Zn2CuRh3Mg3 (P-62m, no. 189) by r2SCAN => mean Bader charge on magnesium atoms 1.58 e, mean Bader charge on rhodium atoms -1.22 e, mean Bader charge on copper atoms -0.95 e, mean Bader charge on zinc atoms -0.07 e